Q: What does MS2 give for ordered TiIn0.5Ga0.5 [P4/mmm]?
A: The mean atomic volume is 17 Å³ per atom.

Task: estimate the PET-OMAD-S (machine-learned potential) result for Li2B [R-3m].
Answer: mean atomic volume 14 Å³ per atom

Q: What does SevenNet-0 (machine-learned potential) give for Al2MoNaF6 [Fm-3m]?
A: The lowest q = 0 optical phonon frequency ν_opt (minus sign if imaginary) is -203.6 cm-1.

Task: estimate the MACE-MPA-0 (machine-learned potential) result for CsMgN3O6 [R3].
Answer: mean atomic volume 15 Å³ per atom

Q: What does GGA-PBEsol give for PbNb2 [I4/mmm]?
A: The lowest q = 0 optical phonon frequency ν_opt (minus sign if imaginary) is 137.5 cm-1.

Q: What does HSE give for Mg2LiNi [P4/mmm] (remark: doubtful: it includes the strain energy of another functional's geometry)?
A: The formation energy from the elements is -0.1 eV per atom.

Q: What does HSE give for LuCaNaH6 [P-6] (at 5 GPa)?
A: The ΔV/V is -8.115 %.

Task: estimate the GGA-PBEsol result for Ga5InSb6 [Pmm2].
Answer: lowest q = 0 optical phonon frequency ν_opt (minus sign if imaginary) 36.44 cm-1, average lattice thermal conductivity at 300 K 13.55 W/mK and isotopically pure lattice thermal conductivity κ_pure at 300 K, averaged over x, y and z 13.70 W/mK

Q: What does MACE-MPA-0 (machine-learned potential) give for BaMn2Sn2 [I4/mmm] (remark: without LO-TO splitting)?
A: The highest phonon wavenumber at q = 0 (without LO–TO splitting) is 167 cm-1.

Task: estimate the r²SCAN result for D03 Fe3Si (-1.6% [001] uniaxial strain) (remark: without LO-TO splitting).
Answer: highest phonon wavenumber at q = 0 (without LO–TO splitting) 349 cm-1

Q: What does HSE give for scheelite-type WPbO4 (starting from the C2/c structure) (remark: doubtful: it includes the strain energy of another functional's geometry)?
A: The relative total energy (I41/a phase taken as zero) is 0.010 meV per atom.

Q: What does r2SCAN+D3(BJ) give for BiIn2SbS2 [Cm]?
A: The density is 5.791 g/cc, the ⟨dNN⟩ is 2.644 Å, the mean nearest-neighbour (NN) distance of antimony for a coordination number of 3 is 2.887 Å and the mean nearest-neighbour (NN) distance of bismuth for a coordination number of 3 is 2.916 Å.

Task: estimate the BLYP result for Na2Pd3O4 [Immm].
Answer: mean atomic volume 13 Å³ per atom

Q: What does GGA-PBEsol give for Mg2HfZr7Zn2 [I4mm]?
A: The near-Fermi-level density of states (DOS, window half-width ≈ 0.4 eV) is 0.925 states/eV per atom.

Task: estimate the r²SCAN result for Sc2SiGe [Amm2] (+1.12% shear strain between [010] and [001]).
Answer: ⟨dNN⟩ 2.639 Å, d_min(Ge–first shell) 2.514 Å and largest Ge–ligand distance in the first coordination shell 2.999 Å

Task: estimate the r²SCAN result for InCu2Hf [Fm-3m] (remark: doubtful: two programs disagree under PBEsol).
Answer: ρ(300 K) 13 μΩ·cm

Q: What does BEEF-vdW give for Cu3MoTi4 [P4/mmm]?
A: The near-Fermi-level density of states (DOS, window half-width ≈ 0.2 eV) is 0.942 states/eV per atom, the spin polarization around the Fermi energy is -3.54 % and the largest on-site spin moment is 0.631 Bohr magnetons.

Q: What does LDA give for CdPb3Se3Te [R3m] (remark: doubtful: it includes the strain energy of another functional's geometry)?
A: The formation energy from the elements is -0.4 eV per atom.

Q: What does LDA give for NiZr3O [Cmcm]?
A: The near-Fermi-level density of states (DOS, window half-width ≈ 0.2 eV) is 0.696 states/eV per atom.

Task: estimate the HSE result for C38-type AlMnGe (at 10 GPa) (remark: doubtful).
Answer: lowest q = 0 optical phonon frequency ν_opt (minus sign if imaginary) 120.0 cm-1

Q: What does DD-r2SCANH give for thortveitite (Sc2Si2O7) [C2/m] (+1.2% biaxial strain in the (001) plane)?
A: The calculated bandgap energy is 8.0 eV.

Task: estimate the r²SCAN result for Si2CGe [P6_3mc] ((0001)-plane biaxial strain: -2.25%).
Answer: basal-plane ρe-ph at 300 K 32.04 μΩ·cm, 300 K lattice-scattering resistivity along c 55.45 μΩ·cm, electron-phonon mass enhancement parameter λ 0.422 and electron mean free path (EMFP) at 300 K 6.934 nm

Q: What does LDA give for AgHS [Aem2] (+1.5% biaxial strain in the (100) plane, other dimensions held) (remark: doubtful: it relaxed to a cell whose proportions differ from the given one's by over 8%)?
A: The calculated minimum vertical band gap is 2.089 eV.

Task: estimate the HSE result for MoSi2-type Ni2Ta.
Answer: near-Fermi-level density of states (DOS, window half-width ≈ 0.4 eV) 0.298 states/eV per atom and max. Γ phonon freq. (computed cell) 266.8 cm-1